Computed values

Formula; Symmetry; Case; Method; Density of electronic states g(E) within roughly 0.4 eV on either side of the Fermi level [states/eV per atom]
La2Nb2O5S2; I4/mmm; neutral Nb vacancy, 33-atom cell; optB88-vdW; 0.095